HSE06 hybrid DFT gives YScTi2V2Ir4 (C222) (-3% (001) biaxial strain) a density of states within about 0.2 eV of the Fermi level of 0.427 states/eV per atom, an energy relative to the unstrained cell of 27.22 meV/atom and a mean in-plane stress, positive in tension of -8.374 GPa.
HSE06 hybrid DFT predicts that CuS (copper sulfide) (C2/m) has a density of states within about 0.2 eV of the Fermi level of 0.243 states/eV per atom and a mean Fermi velocity of 6.093 10⁵ m/s.
HSE06 hybrid DFT gives Nb3Ir3Ge2Si (P-62m) (remark: doubtful: the average over energy may be far from the value at the Fermi level itself, and can even change the other way) a density of states within about 0.2 eV of the Fermi level of 0.520 states/eV per atom.
GGA-PBEsol predicts that Zr2SiC (P63/mmc) (same cell size and shape as Zr2GaC) has a density of states within about 0.2 eV of the Fermi level of 0.344 states/eV per atom.
MS-PBEl gives Nb2CrB6 (niobium chromium boride) (P6/mmm) (same cell size and shape as V2CrB6) a density of states within about 0.2 eV of the Fermi level of 0.259 states/eV per atom, a spin polarisation near the Fermi level of -5.27 % and a largest spin moment on one atom of 1.457 μB.
GGA-PBEsol predicts that the Re-Pt compound RePt5 (P-62m) has a density of states within about 0.2 eV of the Fermi level of 1.226 states/eV per atom.
GGA-PBEsol gives the Gd-Au-Cu compound GdAuCu4 (F-43m) (remark: doubtful) a density of states within about 0.2 eV of the Fermi level of 0.554 states/eV per atom.
GGA-PBEsol gives the V-Fe compound V3Fe4 (I4/mmm) (remark: doubtful) a density of states within about 0.2 eV of the Fermi level of 0.617 states/eV per atom, a spin polarisation near the Fermi level of 2.90 % and a largest spin moment on one atom of 1.946 μB.
GGA-PBEsol predicts that Pd5Zn4Al (P4/mmm) has a density of states within about 0.2 eV of the Fermi level of 0.305 states/eV per atom, an elastic constant C11 of 165.6 GPa, an elastic constant C12 of 189.5 GPa, an elastic constant C13 of 144.7 GPa, an elastic constant C33 of 219.2 GPa and an elastic constant C44 of 81.60 GPa.
r2SCAN meta-GGA gives YScSe (yttrium scandium selenide) (P4/nmm) (same cell size and shape as YScTe) a density of states within about 0.2 eV of the Fermi level of 0.953 states/eV per atom, a shear modulus (Hill average) of 28.67 GPa, a Young's modulus (Hill average) of 68.29 GPa, an elastic constant C11 of 69.46 GPa, an elastic constant C12 of 30.09 GPa and an elastic constant C13 of 15.62 GPa.
WC gives the Ba-La-Y compound BaLa4Y4 (I4/mmm) a density of states within about 0.2 eV of the Fermi level of 1.496 states/eV per atom.
GGA-PBEsol gives the Nb-Co-Ga compound NbCoGa (P-62m) a density of states within about 0.2 eV of the Fermi level of 0.614 states/eV per atom.